transition-state theory on optB88-vdW//r2SCAN+rVV10 (no better than guessing on published processes) predicts that the initial uptake of tricarbonyl(trimethylenemethane)ruthenium after the inhibitor hexafluoroacetylacetone (enol) (100 Pa; a full layer wherever it stays) on bare TiN(100) versus amorphous SiO$_{2}$ with 4.1 OH per nm² (precursor pressure at the surface 10 Pa) (remark: r2SCAN+rVV10 missed its lab check on sticking probabilities; first steps on ideal surfaces, not a film's selectivity; one patch of a glass that a learned potential made; the reference surface relaxed to a lower form; the slab has a lower form; this approach missed its lab check on selectivity; uptake on TiN(100) may be too low) has a log10 of the uptake rate on TiN(100) over that on SiO$_{2}$ at 150 °C of -41.7.